Within transition-state theory on rev-vdW-DF2//r²SCAN+rVV10, the reaction O-[C3H9Si]* + MoOCl4 → O-MoOCl3* + [C3H9Si]Cl at a full inhibitor layer of (dimethylamino)trimethylsilane (bound by SiMe3(NMe2) + H* → SiC3H9* + C2H7N; 2.7 per nm²), less one molecule per cell, on amorphous Al2O3 surface with an OH density of 7.2 nm⁻² (1.11 nm² cell, gas at 10 Pa) (remark: not checked against measurements; one patch of a glass that a learned potential made; the slab has a lower form; with estimated vibrations) is found to have a log10 of the rate constant of the reaction from the adsorbed state in s⁻¹ (400 °C) of 5.0.
Within transition-state theory on rev-vdW-DF2//r²SCAN+rVV10, the reaction O-H* + GeH4 → O-GeH3* + H2 on dried amorphous SiO2, with strained, exposed Si and 1.4 free OH per nm² (1.45 nm² cell, gas at 10 Pa) (remark: this method missed its lab check on sticking probabilities; one patch of a glass that a learned potential made; the slab has a lower form; with estimated vibrations) is found to have a log10 of the rate constant of the reaction from the adsorbed state in s⁻¹ (250 °C) of -5.7.
Within transition-state theory on HSE06-D3(BJ)//r²SCAN+rVV10, the reaction MoCl5 → MoCl4* + Cl* at a full inhibitor layer of aniline (bound by aniline + OH* → C6H6N* + H2O; 4.2 per nm²), less one molecule per cell, on amorphous HfO2 surface with an OH density of 6.7 nm⁻² (1.19 nm² cell, gas at 10 Pa) (remark: not checked against measurements; from a constrained structure, not a true saddle; one patch of a glass that a learned potential made; with estimated vibrations) is found to have a log10 of the rate constant of the reaction from the adsorbed state in s⁻¹ (400 °C) of 9.7.
The reaction N-H* + MoCp2H2 → N-MoH(C5H5)2* + H2 (MoCp2H2 = bis(cyclopentadienyl)dihydridomolybdenum) at a full inhibitor layer of acetylacetone (enol) (bound by Hacac + NH2* → C5H7O2* + NH3; 3.4 per nm²) on amorphous Si3N4 film surface with NH2 and NH site densities of 4.3 and 4.3 nm⁻², respectively (1.16 nm² cell, gas at 10 Pa) was studied in transition-state theory on HSE06-D3(BJ)//r²SCAN+rVV10 (remark: not checked against measurements; from a constrained structure, not a true saddle; its edge-sharing tetrahedra may be unusually reactive; its electronic state is in doubt; one patch of a glass that a learned potential made; the slab has a lower form; with estimated vibrations), where its log10 of the rate constant of the reaction from the adsorbed state in s⁻¹ (250 °C) equals -52.1.
Within transition-state theory on rev-vdW-DF2//r²SCAN+rVV10, the reaction Hf(OtBu)4 → Hf(OtBu)3* + OtBu* (Hf(OtBu)4 = tetrakis(tert-butoxo)hafnium) at a full inhibitor layer of butanal (bound by butanal → C4H7O* + ½ H2; 3.8 per nm²), less one molecule per cell, on clean Ru(0001) surface (1.57 nm² cell, gas at 10 Pa) (remark: not checked against measurements; an unconfirmed saddle; the inhibitors move aside, over an unknown barrier; with estimated vibrations) is found to have a log10 of the rate constant of the reaction from the adsorbed state in s⁻¹ (250 °C) of -11.5.
Within transition-state theory on rev-vdW-DF2//r²SCAN+rVV10, the reaction Ru(dmbd)(CO)3 → Ru(dmbd)(CO)2* + CO* (Ru(dmbd)(CO)3 = tricarbonyl(2,3-dimethylbutadiene)ruthenium) on clean W(110) surface (1.13 nm² cell, gas at 10 Pa) (remark: this method missed its lab check on sticking probabilities) is found to have a log10 of the rate constant of the reaction from the adsorbed state in s⁻¹ (250 °C) of 9.2.
Within transition-state theory on optB88-vdW//r²SCAN+rVV10, the reaction AlMe2(OiPr) → AlMe(OiPr)* + Me* (AlMe2(OiPr) = isopropoxodimethylaluminium) on bare Cu(111) (0.88 nm² cell, gas at 10 Pa) (remark: r2SCAN+rVV10 missed its lab check on sticking probabilities) is found to have a log10 of the rate constant of the reaction from the adsorbed state in s⁻¹ (250 °C) of 7.8.
The reaction Hthd → C11H19O2* + H* (by C-H scission; Hthd = 2,2,6,6-tetramethyl-3,5-heptanedione (enol)) on clean Mo(110) surface (1.54 nm² cell, gas at 10 Pa) was studied in transition-state theory on optB88-vdW//r²SCAN+rVV10 (remark: r2SCAN+rVV10 missed its lab check on sticking probabilities; with estimated vibrations), where its log10 of the rate constant of the reaction from the adsorbed state in s⁻¹ (250 °C) equals 7.0.
The reaction [C5H4N]* + MoCl5 → Cl* + [C5H4N]MoCl4* at a full inhibitor layer of pyridine (bound by pyridine → C5H4N* + ½ H2; 4.5 per nm²) on bare (100) face of TiN (1.78 nm² cell, gas at 10 Pa) was studied in transition-state theory on rev-vdW-DF2//r²SCAN+rVV10 (remark: not checked against measurements; a structure isn't fully relaxed; each molecule is taken to wait as the bound ion; from a constrained structure, not a true saddle; its electronic state is in doubt; the adsorbed precursor is ionized, so this holds only at about one per cell; with estimated vibrations), where its log10 of the rate constant of the reaction from the adsorbed state in s⁻¹ (400 °C) equals -18.3.